manganese cobalt germanide (Mn6Co5Ge) in Imm2, orthorhombic
functional: DFT-r2SCAN
root mean square Fermi velocity: 2.61 10⁵ m/s
plasma frequency along the a axis: 2.68 eV
plasma energy along the b direction: 2.19 eV
unscreened plasma frequency along c: 2.27 eV

Hf3Co8Cu in R3m
functional: DFT-r2SCAN
root mean square Fermi velocity: 2.05 10⁵ m/s
plasma frequency along the a axis: 2.82 eV
plasma energy along the b direction: 2.82 eV
unscreened plasma frequency along c: 2.82 eV